Simulation summary

Formula, Space group, Method, Calculated energy band gap [eV], lab value
Ag1 Na1 S1, P4/nmm, an optimally tuned hybrid with spin-orbit coupling, 1.7, -
F2 O3 Sn1 W1, P1, hybrid DFT (HSE06), 2.2, -
Ga2 Mg1 S2 Se2, R3̄m, hybrid DFT (HSE06), 1.0, -
Zr3F11, C2, DFT (r2SCAN), 0.1, -
Pt2 Sb1 Te1, P6̄m2, r²SCAN+rVV10, 0.0, -
rubidium germanium tribromide, R3c, hybrid DFT (HSE06), 1.7, RbGeBr3 (perovskite): band gap 2.74 eV
inverse perovskite Lu₃InN, -, DFT (r2SCAN), 0.0, -
Li15 N3 Te7, Cm, hybrid DFT (HSE06), 3.0, -
CsAgCl3, I4/mmm, hybrid DFT (HSE06), 0.0, -
B2 O6 Sr1 Zr1, R3̄, DFT (r2SCAN), 5.3, -
caesium nitrate, Pmmn, DD-r²SCANH with spin-orbit coupling, 8.0, -
Au3 K3 P2, R3̄m, an optimally tuned hybrid with spin-orbit coupling, 1.5, -